With DFT-r2SCAN, we obtain for orthorhombic Au1 In1 S3 Zr1 in No. 63 an electrons per atom (filled shells, S 3p) of 4.7 and a band centre from the valence band top (filled shells, S 3p) of -3.54 eV.
With r²SCAN+U+rVV10, we obtain for tetragonal Br2 Fe2 O5 Sr3 in No. 139 an electrons per atom (filled shells, Fe 3d) of 5.7, a band centre from the valence band top (filled shells, Fe 3d) of -5.44 eV, an electrons per atom (filled shells, O 2p) of 5.3, a band centre from the valence band top (filled shells, O 2p) of -2.39 eV, an electrons per atom (filled shells, Br 4p) of 5.7 and a band centre from the valence band top (filled shells, Br 4p) of -2.29 eV.